Calculated properties

* AlInN$_{4}$Sc$_{2}$ [Pm, monoclinic], -2% uniaxial strain along [010]: DFT-PBEsol calculated E$_{gap}$ 2.0 eV
* Se$_{5}$Sn$_{7}$Te$_{2}$ [R-3m, rhombohedral], +6.75% shear strain between [11-20] and [0001]: SevenNet-0 (machine-learned potential) (remark: without LO-TO splitting) highest optical phonon frequency at Γ 160 cm-1
* LiNbO$_{6}$Sc$_{2}$ [R3, rhombohedral]: DFT-r2SCAN (remark: without LO-TO splitting) highest optical phonon frequency at Γ 733 cm-1
* AsCaHZn [R-3m, rhombohedral]: PET-MAD-S 1.6 (machine-learned potential) (remark: without LO-TO splitting) highest optical phonon frequency at Γ 1243 cm-1